hybrid DFT (HSE06) run on ScGe2SbTe5 (space group P3m1), +3% biaxial strain in the (0001) plane, other dimensions held finished: calculated minimum direct band gap = 0.751 eV
MACE-MPA-0 (machine-learned potential) run on PtCu2 (space group #225), in the unit cell of PtAl2 finished: bulk elastic modulus = 81 GPa
PBE0@PBE run on In5AlN6 (space group Cm), +0.75% uniaxial strain along [100] (remark: doubtful: the smearing may have much effect on the result) finished: calculated minimum direct band gap = 1.652 eV
WC run on simple cubic Bi finished: DOS near EF (about ±0.2 eV) = 0.576 states/eV per atom, mean Fermi speed = 16.33 10⁵ m/s
DFT (PBE) run on TaNbO5 (space group #26), +1.5% [010] uniaxial strain finished: electron band mass = 0.76 m₀
DFT (PBEsol) run on GaAlN2 (space group P-6m2) finished: electron band mass = 0.22 m₀
DFT (PBEsol) run on spinel MgRh2O4 (space group #227), -3% [001] uniaxial strain (remark: doubtful) finished: hole effective mass (harmonic mean over directions) = 5.234 m₀
DFT (PBEsol) run on InGaAlAs3 (space group Cm) finished: hole effective mass (harmonic mean over directions) = 0.092 m₀
DFT (PBEsol) run on MgLa2TiO6 (space group P4/mmm) finished: calculated minimum direct band gap = 1.817 eV
DFT (PBEsol) run on Fe2ZrSi2 (space group #139) finished: lattice parameter a = 3.808 angstrom, lattice parameter c = 9.260 angstrom, D_calc = 6.408 g/cc, mean distance to the closest neighbouring atom = 2.359 angstrom
PET-OMat-S (machine-learned potential) run on InN, ε = +3% along [0001], all other strain components zero finished: minimum optical phonon frequency ω_min at the Γ point (imaginary modes negative) = 83.74 cm^-1
DFT (PBE) run on Ag6ZnSi (space group Pmm2) finished: lattice parameter a = 2.950 angstrom, length of lattice vector b = 9.141 angstrom, lattice parameter c = 5.074 angstrom, D_calc = 8.988 g/cc, mean distance to the closest neighbouring atom = 2.784 angstrom, shortest Zn–neighbor distance in the first coordination shell = 2.745 angstrom